DFT results

r2SCAN predicts that Zn4B6O12S (I-43m) has a modulus of elasticity in shear of 91 GPa and a Young's modulus E of 235 GPa.